First-principles data

| Compound | System | Method | Remark | Result |
|---|---|---|---|---|
| bare Ta(110) surface | O atom (bonded to 3 Ta of the surface) of reacted OH (split into O (on Ta) and H (on Ta)), θ = 0.81 nm⁻² | RPBE ΔSCF on r²SCAN+rVV10 geometries | other products may be lower | O 1s binding energy (referenced to the Fermi level, calibrated to one measured line) 530.56 eV |
| GeO2 with an amorphous structure | one Ar atom, most favorable site in one cell, center to nearest glass atom 3.25 Å before insertion, shortest contact after insertion 3.29 Å for Ar–O, no thermal motion | r²SCAN+rVV10 | a learned potential made the glass | ω_harm of the guest (highest mode, fixed host) 60 cm⁻¹; harmonic vibrational frequency of the guest's 2nd highest mode with the glass atoms frozen 60 cm⁻¹; 3rd highest harmonic frequency from the guest-only partial Hessian 40 cm⁻¹ |
| lone Ag adatom at a square-microfaceted A step on Ti(0001) | - | RPBE | the same calculation in r2SCAN+rVV10 missed its lab check on metal adatoms | adsorption energy at the step foot, relative to the free atom (negative = bound) -2.770 eV |
| a Si vacancy near the interface of SiO2 on 4H-SiC(1-100) | 3.8 Å into the 4H-SiC from interface 2, at a site bonded to 4 C | HISS | one site in one model; a metastable level in HSE06; the defect moves or rebonds away from this site; the same calculation in HSE06 missed its lab check | position of the 0/-1 charge transition level relative to the valence-band maximum of 4H-SiC 2.44 eV |
| non-crystalline In–Ga–Zn oxide with [In]:[Ga]:[Zn] = 3:2:1 | In atom (bonded to 5 O at 2.03 to 2.29 Å), quenched sample no. 6, free of defects | LAK on r²SCAN geometries | such values missed their lab check, which had only other elements; a learned potential made the glass | ¹¹⁵In quadrupolar coupling constant C_Q 175 MHz |
| AlSb (space group F-43m) doped with Mg to 1.1×10²¹ cm⁻³ (6.25% substitution of Al) | host at its undoped r2SCAN+rVV10 lattice constants, with regularly spaced neutral dopants | r2SCAN | not checked against measurements | mean Δa/a0 (free cell) 0.247 %; linear lattice strain per unit dopant concentration 2.31 Å³; computed lattice-strain contribution to the doping-induced band gap change 0.010 eV |
| lanthanum- and scandium-doped Pca2_1 ZrO2 with the two dopants on 6.25% and 6.25% of the cation sites respectively and 3.12% of the O sites vacant for charge compensation | no applied stress, one SQS realization with cell contents Zr28La2Sc2O62 | r²SCAN+rVV10 | a more distorted form of the stress-free polar phase is lower | Q_Bader(La), mean 2.14 e; Q_Bader(Zr), mean 2.68 e; Q_Bader(Sc), mean 2.12 e; Q_Bader(O), mean -1.35 e |
| reaction Al(CH3)3(g) + 1/4 [CuCl]4(g) → Cu(s) + Al(CH3)2Cl(g) + CH3(g) | - | CCSD(T) with measured sublimation enthalpies | - | 298 K reaction enthalpy 0.69 eV |
| a free-standing (0001) film of 6 cation layers cut from wurtzite (P63mc) ZnO | 2×2 cell, with 3 × (OH⁻ added on the positive face and H⁺ added on the negative face) per 36 Å² cell | r²SCAN+rVV10 | not checked against measurements; unsure, as the film's gap is nearly or fully closed in r2SCAN+rVV10; rough | singlet-to-triplet excitation energy 0.7 eV |
| gas-phase dissociative electron attachment e⁻ + Cu(acac)(py) → Cu(py) + acac⁻ | acac: acetylacetonato, py: pyridine | ωB97M-V//ωB97X-D3(BJ) | not checked against measurements | reaction threshold energy from thermochemistry at 0 K 1.42 eV |
| the reaction Si2H6* → SiH3SiH2* + H* on Rh(111) precovered with 1.3 hfac per nm² | 1.57 nm² cell, hfac: hexafluoroacetylacetonate | harmonic transition-state theory on rev-vdW-DF2 | this method missed its lab check on clean surfaces' barriers; no saddle was found on the path; further bonds break past the saddle | log10 of the reverse rate coefficient in s⁻¹ per surface site at 300 °C, for unit coverages of the reacting species -13.1; log10(sr) at 300 °C, with sr the reactive sticking coefficient without blocking by the layer -0.7 |
| InGaZnO4 with an amorphous structure | reaction In-O + NH3 → In-NH2 + H-O of one molecule with one In-O bond, a single bond of length 2.12 Å selected for low TS energy, target In bound to 6 O, departing O bound to 1 Zn plus 2 In at 116° and 138° from the bond | r²SCAN on r²SCAN+rVV10 geometries | not checked against measurements; a learned potential made the glass; other bonds change too; the search is unsure in glasses with a metal | energy of the unreacted molecule adjacent to the bond vs. the isolated molecule and guest-free glass 0.61 eV |